{"formula": "fct CoPt", "expt.": "CoPt (phase not stated): density 15.74 g/cm³ (annealed, partially ordered)", "xc": "r²SCAN", "ρ [g cm⁻³]": 15.79, "decomposition energy ΔEd (compound minus competing phases) [meV per atom]": 3, "cohesive energy Ec [eV atom⁻¹]": 5.34, "total density of states (TDOS) at EF [per eV per atom]": 0.70}
{"formula": "tetragonal Fe3Ir4", "sg": "I4/mmm", "xc": "r²SCAN", "ρ [g cm⁻³]": 16.60, "decomposition energy ΔEd (compound minus competing phases) [meV per atom]": 140, "cohesive energy Ec [eV atom⁻¹]": 6.11, "total density of states (TDOS) at EF [per eV per atom]": 0.84}
{"formula": "hexagonal TiCrC2", "sg": "P6_3/mmc", "xc": "GGA-PBEsol", "ρ [g cm⁻³]": 5.80, "decomposition energy ΔEd (compound minus competing phases) [meV per atom]": 34, "total density of states (TDOS) at EF [per eV per atom]": 0.10}
{"formula": "CuAu-ordered In0.5Ga0.5P", "xc": "r²SCAN", "ρ [g cm⁻³]": 4.47, "decomposition energy ΔEd (compound minus competing phases) [meV per atom]": 29, "cohesive energy Ec [eV atom⁻¹]": 3.43}
{"formula": "hexagonal Mg2Ge", "sg": "P6_3/mmc", "expt.": "Mg2Ge (antifluorite, Fm-3m): density 3.08 g/cm³", "xc": "r²SCAN", "ρ [g cm⁻³]": 3.50, "decomposition energy ΔEd (compound minus competing phases) [meV per atom]": 215, "cohesive energy Ec [eV atom⁻¹]": 2.57, "total density of states (TDOS) at EF [per eV per atom]": 0.26}
{"formula": "pyrite-type PtSb2", "sg": "Pa-3", "expt.": "density 10.964 g/cm³ (300 K)", "xc": "r2SCAN+rVV10", "ρ [g cm⁻³]": 10.72, "cohesive energy Ec [eV atom⁻¹]": 4.43, "total density of states (TDOS) at EF [per eV per atom]": 0.039}
{"formula": "Rb2Na4Zn2O5", "sg": "P42/mnm", "case": "no spin", "xc": "r2SCAN+rVV10", "ρ [g cm⁻³]": 3.74, "cohesive energy Ec [eV atom⁻¹]": 3.31}
{"formula": "cubic Mo6ZnSi", "sg": "Pm-3", "xc": "r²SCAN", "ρ [g cm⁻³]": 9.42, "decomposition energy ΔEd (compound minus competing phases) [meV per atom]": 3, "cohesive energy Ec [eV atom⁻¹]": 5.16, "total density of states (TDOS) at EF [per eV per atom]": 0.40}
{"formula": "ZnBe3Te4", "sg": "P-43m", "xc": "r2SCAN+rVV10", "ρ [g cm⁻³]": 5.26, "decomposition energy ΔEd (compound minus competing phases) [meV per atom]": 17, "cohesive energy Ec [eV atom⁻¹]": 3.38}
{"formula": "CaMo2O4", "sg": "Fd-3m", "xc": "r2SCAN+U+rVV10", "ρ [g cm⁻³]": 5.19, "decomposition energy ΔEd (compound minus competing phases) [meV per atom]": 56}
{"formula": "orthorhombic Ti3SnO8", "sg": "Cmmm", "xc": "r2SCAN+U+rVV10", "ρ [g cm⁻³]": 5.00, "decomposition energy ΔEd (compound minus competing phases) [meV per atom]": 26}
{"formula": "KCu2S3", "sg": "Cmcm", "xc": "r²SCAN", "ρ [g cm⁻³]": 3.48, "decomposition energy ΔEd (compound minus competing phases) [meV per atom]": 29, "cohesive energy Ec [eV atom⁻¹]": 3.48, "total density of states (TDOS) at EF [per eV per atom]": 0.35}
{"formula": "tetragonal RbLiS", "sg": "P4/nmm", "xc": "r2SCAN+rVV10", "ρ [g cm⁻³]": 2.99, "decomposition energy ΔEd (compound minus competing phases) [meV per atom]": -43, "cohesive energy Ec [eV atom⁻¹]": 3.25}
{"formula": "cubic Li2AuBi", "sg": "F-43m", "xc": "r2SCAN+rVV10", "ρ [g cm⁻³]": 9.25, "decomposition energy ΔEd (compound minus competing phases) [meV per atom]": 24, "cohesive energy Ec [eV atom⁻¹]": 2.85, "total density of states (TDOS) at EF [per eV per atom]": 0.10}
{"formula": "cubic Sc4Pt7Ga6", "sg": "Im-3m", "xc": "r²SCAN", "ρ [g cm⁻³]": 11.68, "decomposition energy ΔEd (compound minus competing phases) [meV per atom]": -43, "cohesive energy Ec [eV atom⁻¹]": 5.38, "total density of states (TDOS) at EF [per eV per atom]": 0.28}
{"formula": "FePd4", "sg": "I4/m", "xc": "r²SCAN", "ρ [g cm⁻³]": 11.01, "decomposition energy ΔEd (compound minus competing phases) [meV per atom]": 26, "cohesive energy Ec [eV atom⁻¹]": 4.34, "total density of states (TDOS) at EF [per eV per atom]": 0.82}